Simulation summary

r2SCAN+rVV10 gives the CuCa₂(001) surface in Pnma (Ca-terminated, with Ca and Cu beneath) a work function φ of 2.95 eV.
r²SCAN predicts that the (111) facet of hafnium dodecaboride (HfB₁₂) in Fm3̄m (terminated by 6 B, with 3 B beneath) has a work function φ of 6.19 eV.